crystal; space group; case; method; result
Ta4RhCo; P4/mcc; (101) surface, 7.8 Å film; r2SCAN; D(E) averaged from about 0.2 eV below to about 0.2 eV above EF 0.985 states/eV per atom
Mn-Au-Ag compound MnAu6Ag2; No. 12; (100) surface, thickness t = 8.6 Å; MS-B86bl; "D(E) averaged from about 0.2 eV below to about 0.2 eV above EF 0.312 states/eV per atom; largest atomic spin magnetic moment 4.273 Bohr magnetons"
Ba-Sr-Zn compound Ba4SrZn5; No. 123; -; PBEsol; D(E) averaged from about 0.2 eV below to about 0.2 eV above EF 0.789 states/eV per atom
Mg-Zr-Zn compound Mg2Zr2Zn; No. 139; (001) surface, thickness t = 10.3 Å; TM; D(E) averaged from about 0.2 eV below to about 0.2 eV above EF 0.733 states/eV per atom